Computed values

crystal; system; method; remark; result
AlN(0001), with NH2 on three in four of the top Al atoms and NH3 on the rest; "surface N atom (bonded to 3 H; 2.8 Å above the adsorbate-free surface's top heavy atom) beside reacted HF (split into F (on Al) and H (on N)), coverage 1.00 per nm²"; r²SCAN+rVV10; "the slab has an unscreened polarization field; other products may be lower"; "smallest bonded N–H distance 1.01 Å; max. N-H bond distance 1.02 Å"
(0001) surface of β-Si₃N₄ with NH₂ and NH coverages of 6.0 and 6.0 nm⁻²; "surface N atom (bonded to 2 H, and to Mo of the adsorbate; donating 2 H bonds to N; 1.0 Å above the adsorbate-free surface's top heavy atom) beside reacted MoF6 (split into F5H2MoN (with NH2 from the slab, with no bond to the surface) and F (on Si)), adsorbed at a surface density of 0.67 × 10¹⁴ per cm²"; r²SCAN+rVV10; other products may be lower; "smallest bonded N–H distance 1.03 Å; max. N-H bond distance 1.07 Å; surface–adsorbate N–Mo bond length 1.87 Å; shortest H···acceptor distance for H-bonds donated to N 1.69 Å"